Simulation summary

- (1̄01) face of HfO₂ in the monoclinic P21/c phase, with water at a chemical potential of -1.5 eV from a free molecule's energy at 0 K, lowest termination found: r²SCAN+rVV10 (remark: not checked against measurements) water coverage 5.8 H2O per nm²
- (110) face of Hf₀.₅Zr₀.₅O₂ in the monoclinic P21/c phase, with water at a chemical potential of -1.5 eV from a free molecule's energy at 0 K, lowest termination found: r²SCAN+rVV10 (remark: not checked against measurements) water coverage 5.2 H2O per nm²